* tetragonal double perovskite WZnSr2O6(100) surface, O-terminated, with O beneath: r2SCAN meta-GGA surface energy σ 1.05 J/m²
* RuNiHf2Sb2(110) surface [I-42d, tetragonal], RuNiHf2Sb2-terminated, with RuNiHf2Sb2 beneath: r2SCAN meta-GGA surface energy σ 1.77 J/m²
* Cu2BaTe2(001) surface [Pnma, orthorhombic], CuTe-terminated, with Cu beneath: r2SCAN+rVV10 surface energy σ 0.64 J/m²
* C3H8Cl5N2NaO2Os [P-1], (001) surface, ending in H over C, H, half a plane of C, half a plane of H, half a plane of C, N, N and H: r2SCAN+rVV10 surface energy σ 0.25 J/m²
* φ-In2Ag(100) surface, In-terminated, with Ag beneath: r2SCAN meta-GGA surface energy σ 0.65 J/m²
* PtSr8Si2O14(100) surface [C2, monoclinic], O-terminated, with O and Sr beneath: r2SCAN meta-GGA surface energy σ 1.01 J/m²
* full-Heusler MnRu2Ge(111) surface, terminated by half a layer of Ge, with Ru beneath: r2SCAN meta-GGA surface energy σ 2.73 J/m²
* C15b Laves phase SnCu4Mg(100) surface, terminated by half a layer of Mg, with 2 Cu beneath: r2SCAN meta-GGA surface energy σ 1.36 J/m²
* La3C3Cl2(010) surface [P2_1/c, monoclinic], C-terminated, with Cl beneath: r2SCAN meta-GGA surface energy σ 0.89 J/m²
* Fe10O11 [P-1], (010) surface, ending in O over Fe and O: r2SCAN+U surface energy σ 1.04 J/m²
* NbHf4C4(101) surface [I4/m, tetragonal], Hf-terminated, with C, Hf and C beneath: r2SCAN meta-GGA surface energy σ 2.60 J/m²
* V2NiRh3 [Cmmm], (110) surface, ending in half a plane of Ni over Rh: r2SCAN meta-GGA surface energy σ 2.78 J/m²
* Al2Se3O12(0001) surface [R-3, rhombohedral], Al-terminated, with 3 O and 3 O beneath: r2SCAN meta-GGA surface energy σ 0.77 J/m²
* SnPdNd(100) surface [Pnma, orthorhombic], Nd-terminated, with PdSn beneath: r2SCAN meta-GGA surface energy σ 1.19 J/m²
* Zn2OS(110) surface [I-42d, tetragonal], Zn-terminated, with OS beneath: r2SCAN meta-GGA surface energy σ 0.71 J/m²
* Zr2SeS3 [C2/m], (201) surface, ending in S over S, Zr, S and Zr: r2SCAN+rVV10 surface energy σ 0.35 J/m²
* Ca3N2 [Ia-3], (111) surface, ending in 3 Ca over 3 Ca and 3 Ca: r2SCAN meta-GGA surface energy σ 0.78 J/m²
* V6Si5(110) surface [Ibam, orthorhombic], Si-terminated, with Si and Si beneath: r2SCAN meta-GGA surface energy σ 2.40 J/m²
* alpha-WNbLiO6(110) surface, O-terminated, with 2 O beneath: r2SCAN meta-GGA surface energy σ 0.81 J/m²
* orthorhombic Sr2Si(001) surface, Sr-terminated, with Si beneath: r2SCAN meta-GGA surface energy σ 0.58 J/m²
* Lu6Ge4O17(001) surface [P2/c, monoclinic], Lu-terminated, with O and O beneath: r2SCAN meta-GGA surface energy σ 1.33 J/m²
* CePdAs [P63/mmc], (10-10) surface, ending in PdAs over 2 Ce: r2SCAN meta-GGA surface energy σ 1.41 J/m²
* C40 TaSi2 [P6422], (0001) surface, ending in TaSi2 over TaSi2: r2SCAN meta-GGA surface energy σ 2.51 J/m²
* K4Ge(P2S6)2 [C2/c], (001) surface, ending in KS over 2 S: r2SCAN+rVV10 surface energy σ 0.21 J/m²
* Mg2YbSb2(10-11) surface [P-3m1, trigonal], Mg-terminated, with Sb beneath: r2SCAN+rVV10 surface energy σ 0.61 J/m²
* WTi(111) surface [Fd-3m, cubic], Ti-terminated, with W beneath: r2SCAN meta-GGA surface energy σ 2.48 J/m²
* danburite (CaSi2B2O8), (101) slab, terminated by 2 O, with Ca beneath: r2SCAN meta-GGA surface energy σ 1.01 J/m²
* Ti5C4O(10-110) surface [R-3m, rhombohedral], Ti5C4O-terminated, with Ti5C4O beneath: r2SCAN meta-GGA surface energy σ 1.64 J/m²
* KOH·4H2O(010) surface [P2_1/c, monoclinic], H-terminated, with H and O beneath: r2SCAN+rVV10 surface energy σ 0.34 J/m²
* Ga2Pt3Ca(20-21) surface [P6/mmm, hexagonal], terminated by half a layer of Ca, with Ga beneath: r2SCAN meta-GGA surface energy σ 1.30 J/m²
* LiRbBr2(130) surface [Cmcm, orthorhombic], Li-terminated, with Rb beneath: r2SCAN+rVV10 surface energy σ 0.23 J/m²
* tetragonal HfO2(001) surface, O-terminated, with Hf beneath: r2SCAN meta-GGA surface energy σ 1.43 J/m²